[LDA] Al3In2P2Sb3 (Imm2): me* = 0.08 m₀
[r²SCAN] CdZn3STe3 (Cm): me* = 0.14 m₀
[r²SCAN] Zn3STeSe (Cc): me* = 0.14 m₀
[r²SCAN] SrCaMgP2 (Cmc21): me* = 0.37 m₀
[SCAN+rVV10] MgZnSiGeP4 (I-4): me* = 0.49 m₀
[HSE] MgLi2SiSe4 (I-42m): me* = 0.25 m₀
[r²SCAN] CaMgTaN3 (P21/m): me* = 0.51 m₀
[r²SCAN] BaMgSe2O8 (R-3): me* = 0.55 m₀
[GGA-PBEsol] Sr2SiO4 (Fddd): me* = 0.42 m₀
[r²SCAN+D3(BJ)] YBiO2I2 (P4mm): me* = 0.27 m₀
[GGA-PBEsol] cubic RbPbBr3: me* = 0.19 m₀
[EV93] MgZn2Hg2Se2Te3 (P1): me* = 0.10 m₀